DFT results

| formula | symmetry | functional | result |
|---|---|---|---|
| IrAuSn$_{2}$ | P$\bar{3}$m1, no. 164 | r2SCAN | mean Bader charge on iridium atoms -1.01 e; mean Bader charge on gold atoms -0.65 e; mean Bader charge on tin atoms 0.83 e |
| AsI$_{3}$F$_{6}$ | P$\bar{1}$, no. 2 | r2SCAN+rVV10 | mean Bader charge on arsenic atoms 3.25 e; mean Bader charge on iodine atoms 0.32 e; mean Bader charge on fluorine atoms -0.70 e |
| Y$_{2}$TiInN | P4/mmm, no. 123 | r2SCAN | mean Bader charge on yttrium atoms 1.56 e; mean Bader charge on titanium atoms 0.90 e; mean Bader charge on indium atoms -1.97 e; mean Bader charge on nitrogen atoms -2.04 e |
| Cs$_{2}$UO$_{2}$(P$_{2}$O$_{7}$) | Pmmn, no. 59 | r2SCAN | mean Bader charge on cesium atoms 0.92 e; mean Bader charge on uranium atoms 3.10 e; mean Bader charge on phosphorus atoms 3.86 e; mean Bader charge on oxygen atoms -1.41 e |
| Ca5O4(OH)2 | P-3m1 | r2SCAN+rVV10 | mean Bader charge on calcium atoms 1.54 e; mean Bader charge on oxygen atoms -1.47 e; mean Bader charge on hydrogen atoms 0.55 e |
| Sm$_{2}$Te$_{5}$ | Cmcm, no. 63 | r2SCAN+rVV10 | mean Bader charge on samarium atoms 1.71 e; mean Bader charge on tellurium atoms -0.68 e |
| Y$_{2}$O$_{2}$Se | I4/mmm, no. 139 | r2SCAN | mean Bader charge on yttrium atoms 2.15 e; mean Bader charge on oxygen atoms -1.42 e; mean Bader charge on selenium atoms -1.46 e |
| NaBaCr$_{2}$F$_{9}$ | P2$_{1}$/c, no. 14 | r2SCAN+U | mean Bader charge on sodium atoms 0.92 e; mean Bader charge on barium atoms 1.77 e; mean Bader charge on chromium atoms 2.05 e; mean Bader charge on fluorine atoms -0.76 e |
| Fe2Ir3Zn | P4/mmm | r2SCAN | mean Bader charge on iron atoms 0.87 e; mean Bader charge on iridium atoms -0.77 e; mean Bader charge on zinc atoms 0.57 e |
| Sc2Pd2Ge | C2/c | r2SCAN | mean Bader charge on scandium atoms 1.59 e; mean Bader charge on palladium atoms -1.08 e; mean Bader charge on germanium atoms -1.02 e |
| CoPdIrO6 | P-31c | r2SCAN+U | mean Bader charge on cobalt atoms 1.53 e; mean Bader charge on palladium atoms 1.53 e; mean Bader charge on iridium atoms 2.23 e; mean Bader charge on oxygen atoms -0.88 e |
| Sr$_{3}$CeTh$_{2}$As$_{6}$ | C2/m, no. 12 | r2SCAN+rVV10 | mean Bader charge on strontium atoms 1.43 e; mean Bader charge on cerium atoms 1.69 e; mean Bader charge on thorium atoms 2.02 e; mean Bader charge on arsenic atoms -1.67 e |